First-principles data

Within r2SCAN meta-GGA, monoclinic Ni5Ge3 [C2/c] is found to have a pressure coefficient dν/dP of the highest optical mode at Γ of 3.28 cm⁻¹ per GPa, a mode Grüneisen parameter of the highest-frequency zone-center phonon of 1.84, a pressure coefficient of the highest-frequency Raman mode of 3.28 cm⁻¹ per GPa, a γ_min for Γ-point modes with ω > 50 cm⁻¹ of 1.35, a B (hydrostatic compression) of 177 GPa and a maximum zone-center phonon frequency without the nonanalytic correction of 315 cm^-1.